First-principles data

Crystal; Symmetry; Case; Theory; Remark; Result
bare wurtzite ZnO(10-10); -; "surface Zn atom (bonded to 3 O, and to Si of the adsorbate; 0.3 Å above the adsorbate-free surface's top heavy atom) beside the adsorbed product of the step Si2Cl6 → SiCl3* + SiCl3* (SiCl3 = trichlorosilyl), coverage 0.75 per nm²"; r2SCAN on r2SCAN+rVV10 geometries; the product may have lower forms; "Bader charge of Zn (ground state) 0.98 e; Bader charge of Zn (with the core hole, counting its charge) 1.44 e"
a bilayer of BiTeBr (Te-Bi-Br from the bottom) on BiTeBr (Br-Bi-Te from the bottom) in AcB AcB stacking; -; sites lettered from the bottom, anions in capitals; HSE06 on r2SCAN+rVV10 geometries; not checked against measurements; calculated band gap 1.71 eV
beta-Ga2O3; C2/m; Fe on Ga's site next to interstitial H, charge 0, spin 2, on the Ga site with 6 O at a mean 2.00 Å, about C1 symmetry, nucleus: H with 1 O at 0.99 Å, part of the defect, 3.01 Å from the atom with the most spin; r2SCAN on HSE06 geometries; -; "isotropic ¹H hyperfine coupling a 1.56 MHz; axial ¹H hyperfine coupling b (A∥ = a + 2b) 2.87 MHz; net spin on the atom (in its Voronoi cell) 0.004 electrons"
the reaction Ru(CH2CHCHCH2)(PhEt)* → Ru(CH2CHCHCH)(PhEt)* + H* on Ru(10-15) precovered with 11.8 H per nm²; -; 1.69 nm² cell, PhEt: ethylbenzene; r2SCAN+rVV10//rev-vdW-DF2; "the same calculation in rev-vdW-DF2 missed its lab check on clean surfaces' barriers; an adsorbate's ring lies on the surface, and has nearly left its metal; the barrier may be too low, as DFT didn't follow the whole path"; activation barrier from the adsorbed reactant 0.66 eV
AlH(CH3) adsorbed on Al-terminated RuAl(100) precovered with 2.5 acac per nm²; -; 1.61 nm² cell, acac: acetylacetonate; rev-vdW-DF2; this method missed its lab check on clean surfaces; formation energy (against Al(s) and CH4(g)) -0.72 eV
(0001)-oriented wurtzite Al₀.₆₇Sc₀.₃₃N between short-circuited titanium-terminated TiN(111) electrodes; -; 8 cation planes thick, ordered alloy with zigzag chains of the rarer cation, rock-salt TiN strained to fit the film, abrupt single-domain model, with Sc in place of all the outermost cations at its top interface, polarized toward the top interface; PBEsol on r2SCAN+rVV10 geometries; "not checked against measurements; the electrode is strained by up to 5.6%"; out-of-plane electric field in the film (negative if it opposes the polarization) 4.4 MV/cm
ZrSiO4; I41/amd; La on Zr's site next to a vacancy of O, charge +2, spin 1/2, about C1 symmetry, nucleus: Si with 4 O at 1.61 to 1.65 Å, 2.89 Å from the atom with the most spin; r2SCAN on HSE06 geometries; the defect's images may have set the spin's place; net spin on the atom (in its Voronoi cell) -0.004 electrons
β-Si3N4(0001) with 6.0 NH2 and 6.0 NH per nm²; -; "C atom (in a molecule with no bond to the surface; bonded to 3 H and N; one of 8 alike) of intact adsorbed Ti(NMe2)4, coverage 0.67 per nm²"; r2SCAN on r2SCAN+rVV10 geometries; -; "Bader charge of C (ground state) 0.39 e; Bader charge of C (with the core hole, counting its charge) -0.75 e; adsorbate's gain of Bader electrons with the core hole (which overstates the charge transfer) 0.06; range of the initial-state C 1s shifts over the like atoms (highest less lowest) 0.45 eV"